First-principles data

Formula & System & Functional & Remark & Result \\
\hline
polar orthorhombic (Pca21) HfO2 & (111) film at +2% biaxial strain, single domain, axis 1 the long one and 3 along the polarization as counted from fluorite & r2SCAN & not checked against measurements & d33,eff of a clamped film along the film normal -1.33 pm/V \\
polar orthorhombic (Pca21) HfO2 with Al on 18.8% of the cation sites and compensating vacancies on 4.69% of the O sites & 0 GPa, Hf26Al6O61 quasirandom supercell, single configuration, single domain, 1-axis on the long axis, 3-axis on the polarization vector as defined from cubic fluorite & LDA & not checked against measurements; the polar phase is strongly distorted & effective piezoelectric coefficient d33,f of a clamped film along c -8.33 pm/V \\
GaN (wurtzite), La content 8.33% of cation sites & (0001) film, -2% epitaxial strain, one Ga44La4N48 SQS supercell, single-domain state & r2SCAN & the same calculation in r2SCAN+rVV10 missed its lab check & d33,eff of a clamped film along the film normal 1.66 pm/V \\
Al–Sc co-doped polar o-phase HfO2 (Pca2_1) with Al on 6.25% and Sc on 6.25% of cation sites, compensated by vacancies on 3.12% of O sites & 0 GPa, Hf28Al2Sc2O62 quasirandom supercell, single configuration, single domain, 1-axis on the long axis, 3-axis on the polarization vector as defined from cubic fluorite & LDA & not checked against measurements; the polar phase is strongly distorted; functionals disagree widely & effective piezoelectric coefficient d33,f of a clamped film along c -0.21 pm/V \\